crystal & symmetry & case & theory & remark & result \\
\hline
trigonal Sc2InN3 & P-3m1 & at a pressure of 4 GPa & LDA (VWN) & - & calculated Eg^dir 1.974 eV \\
tetragonal Zn4SeS2Te & I-4 & +2% biaxial strain parallel to (100), zero out-of-plane strain & DFT-PBEsol & without LO-TO splitting & highest phonon wavenumber at q = 0 (without LO–TO splitting) 285 cm-1 \\
Li2YSbTeSe3 & Pm & - & PET-OMAD-S (machine-learned potential) & - & incompressibility 39 GPa \\
trigonal VCr2SiC4 & P3m1 & - & DFT-HSE06 & - & average DOS within approximately ±0.2 eV of the Fermi level 0.258 states/eV per atom; Hill-averaged shear modulus GH 82.96 GPa; Hill-averaged Young's modulus 222.4 GPa; stiffness matrix element C11 394.9 GPa; stiffness matrix element C12 225.7 GPa; stiffness matrix element C13 152.2 GPa \\
rhombohedral Pb3MgSe2Te2 & R3m & +2% (10-10) biaxial strain & DFT-HSE06 & - & calculated bandgap energy 0.82 eV \\
orthorhombic InGa2AlAs4 & Pmm2 & +0.8% (001) biaxial strain & DFT-HSE06 & - & average volume per atom 24.4 Å³ per atom \\
palmierite-type barium orthovanadate & - & at a pressure of 8 GPa & DFT-PBEsol & - & lowest zone-center optical phonon frequency (negative if imaginary) 45.30 cm-1; orientationally averaged electronic relative permittivity εr,∞ 4.256; n∞ (orientational average) 2.063; extraordinary minus ordinary refractive index 0.014 \\
tetragonal Au3Hg2 & I4/mmm & - & DFT-r2SCAN & - & density 17.22 g/cc; average nearest-neighbor distance 2.959 Å; cell parameter a 3.049 Å; mean distance between the mercury site and the 12 closest atoms 3.017 Å \\